Simulation summary

Task: estimate the DFT-r2SCAN result for VAl4 in P21/m.
Answer: E_compound − E_competing phases 42 meV/atom, cohesive energy Ec 4.04 eV atom⁻¹ and N(EF) 0.21 per eV per atom

Task: estimate the DFT-r2SCAN result for Mg3 Nb2 O8 in #64.
Answer: E_compound − E_competing phases 46 meV/atom

Task: estimate the DFT-r2SCAN result for Co1 Fe1 Ge1 Si1 Ta1 W1 in #1 (remark: with spin-orbit coupling).
Answer: E_compound − E_competing phases 91 meV/atom

Task: estimate the DFT-r2SCAN result for Mg23ZnSb4As4N8 in Amm2.
Answer: E_compound − E_competing phases 25 meV/atom

Task: estimate the r²SCAN+U result for O6 Si2 Sr1 V1 in #15.
Answer: E_compound − E_competing phases -3 meV/atom

Q: What does DFT-r2SCAN give for B4 C7 Re2 W7 in #25?
A: The E_compound − E_competing phases is 21 meV/atom, the cohesive energy Ec is 7.69 eV atom⁻¹ and the N(EF) is 0.22 per eV per atom.

Q: What does DFT-r2SCAN give for Hf2Nb4Ge6Sb5Te in P4mm?
A: The E_compound − E_competing phases is 25 meV/atom and the N(EF) is 0.29 per eV per atom.

Q: What does DFT-r2SCAN give for MgZn2In3Al4SnSbN12 in P1?
A: The E_compound − E_competing phases is 48 meV/atom.

Task: estimate the DFT-r2SCAN result for S1 V5 W4 in #63.
Answer: E_compound − E_competing phases 44 meV/atom and N(EF) 0.60 per eV per atom

Task: estimate the DFT-r2SCAN result for Po1 Se3 Zn4 in #121 (remark: with spin-orbit coupling).
Answer: E_compound − E_competing phases 34 meV/atom

Task: estimate the DFT-r2SCAN result for Au3 Li1 O6 Ti2 in #12 (remark: with spin-orbit coupling).
Answer: E_compound − E_competing phases 35 meV/atom

Task: estimate the DFT-r2SCAN result for La2CeYTi2O10 in Pm.
Answer: E_compound − E_competing phases 25 meV/atom

Task: estimate the r²SCAN+rVV10 result for Bi2 O1 Sc4 in #139 (remark: with spin-orbit coupling).
Answer: E_compound − E_competing phases 103 meV/atom

Task: estimate the r²SCAN+rVV10 result for Ag1 Ca1 Hg2 O6 Sr1 Y1 in #11.
Answer: E_compound − E_competing phases 35 meV/atom

Task: estimate the DFT-r2SCAN result for CoTi3O7 in P-1.
Answer: E_compound − E_competing phases 27 meV/atom

Task: estimate the r²SCAN+rVV10 result for Al1 Se4 V2 in #11.
Answer: E_compound − E_competing phases 29 meV/atom and N(EF) 0.28 per eV per atom

Task: estimate the DFT-r2SCAN result for Al3 Ba4 F1 N2 O17 Si1 Sr4 Y4 in #8.
Answer: E_compound − E_competing phases 50 meV/atom

Q: What does DFT-r2SCAN give for Rb6Cu3MnTa2Se4S8 in Fddd?
A: The E_compound − E_competing phases is 84 meV/atom, the cohesive energy Ec is 3.95 eV atom⁻¹ and the N(EF) is 0.14 per eV per atom.

Task: estimate the r²SCAN+rVV10 result for C9 La4 in #161.
Answer: E_compound − E_competing phases 10 meV/atom

Q: What does DFT-r2SCAN give for Li2Mg3SnP4 in I-42m?
A: The E_compound − E_competing phases is 24 meV/atom.

Task: estimate the DFT-r2SCAN result for Ba1 Bi2 Nb3 O12 Tl1 in #155.
Answer: E_compound − E_competing phases 80 meV/atom

Task: estimate the DFT-r2SCAN result for Bi1 Ca2 Fe2 K1 La2 O12 Ti1 in #2.
Answer: E_compound − E_competing phases 23 meV/atom

Q: What does DFT-r2SCAN give for I1 Ni2 Si2 Sm2 in #115?
A: The E_compound − E_competing phases is 29 meV/atom and the N(EF) is 0.32 per eV per atom.

Task: estimate the DFT-r2SCAN result for Nb1 O4 Tc1 in #60.
Answer: E_compound − E_competing phases 41 meV/atom and N(EF) 0.06 per eV per atom